Calculated properties

GGA-PBEsol run on CdCu2GeSe2Te2 in Fmm2, bismuth incorporated on the tellurium sublattice, 1-in-8 replacement finished: density of states within about 0.4 eV of the Fermi energy = 0.209 states/eV per atom
GGA-PBEsol run on Co6Mn5Si in Immm finished: compression modulus = 230 GPa
DFT-LDA run on Cu3Sn in P63/mmc, Nb substituting for Sn, 1 in 6 (remark: doubtful: it includes the strain energy of another functional's geometry) finished: substitutional energy = 1.42 eV
GGA-PBEsol run on Mo2Ti3(0001) in R-3m, 13.7 Å slab finished: γ_surf = 2.48 J m-2
GGA-PBEsol run on Heusler HfCo2Sn in Fm-3m, Ni substituting for Co, 1 in 16 finished: density of states within about 0.4 eV of the Fermi energy = 0.572 states/eV per atom, DOS spin polarization near EF = -11.97 %, largest local magnetic moment (spin contribution) = 1.038 μB
GGA-PBEsol run on FrAg2CuTeS in Cm finished: hole effective mass (harmonic mean over directions) = 0.542 m0, mixing enthalpy with respect to C2/m FrAg2CuTe2 and C2/m FrAg2CuS2 = 4.365 meV per atom
DFT-LDA run on BaGe3Rh in I4mm finished: density of states within about 0.2 eV of the Fermi energy = 0.388 states/eV per atom
r2SCAN+D3(BJ) run on niobium(IV) selenide in P-6m2, silicon incorporated on the selenium sublattice (site 4 of 4), 1-in-24 replacement finished: substitutional energy = 2.80 eV